Calculated properties

At the RPBE level, Li2TaNbO6 [R3] (remark: doubtful: it includes the strain energy of another functional's geometry) shows a ΔE_f of -2.49 eV per atom.